Simulation summary

compound	space group	theory	result
hexagonal ZrAu2	No. 191	r2SCAN	unscreened Drude plasma energy 5.57 eV; lowest principal unscreened plasma frequency 5.01 eV; position of the lowest plasmon resonance 4.99 eV; spectral width of the transmission window above the plasmon 0.00 eV; localized surface plasmon resonance quality factor −ε_1/ε_2 at 633 nm 0.23; solar absorptance of an opaque sample 39 %
Hf4In5Ga2	P2/m	r2SCAN	Drude plasma frequency 2.61 eV; rms band velocity at the Fermi level 4.03 ×10⁵ m/s; resistivity–mean free path product (ρλ) 31.8 ×10⁻¹⁶ Ω m²; lowest plasma frequency ω_p 1.69 eV; maximum plasma frequency 3.52 eV; resistivity–mean free path product along the best axis 21.0 ×10⁻¹⁶ Ω m²
CaPd2GaGe	P4/nmm	r2SCAN	heat of formation -0.75 eV/atom
tetragonal CaScHfPt2	No. 119	r2SCAN	mean Ca Bader volume 15.1 Å³; mean Sc Bader volume 11.6 Å³; mean Hf Bader volume 16.9 Å³; mean Pt Bader volume 34.5 Å³